{"formula": "Zr₅C₃As₂", "sg": "R3̄m, No. 166", "xc": "r²SCAN", "plasma frequency ωp [eV]": 4.0, "Fermi-surface rms of the electron group velocity [×10⁶ m/s]": 0.49, "logarithmic average phonon frequency ω_log [meV]": 28, "Allen–Dynes root-mean-square phonon frequency ω2 [meV]": 37, "λ⟨ω²⟩ [meV²]": 700, "energy below which phonons contribute 50% of the EPC constant λ [meV]": 25}